Calculated properties

the NH adsorbate on Pt(111) was studied in r2SCAN+rVV10//rev-vdW-DF2 (remark: the same calculation in rev-vdW-DF2 missed its lab check), where its energy of formation from NH3(g) and H2(g) equals 0.06 eV.